Computed values

With HSE06, we obtain for Cr on In's site in zinc-blende InP (F-43m) (neutral, 3 unpaired electrons) (remark: its small supercell probably lowers the symmetry; rough, as its electronic state depends on the k-points) a radial distance R of the 4 nearest P atoms from Cr of 2.42 angstrom.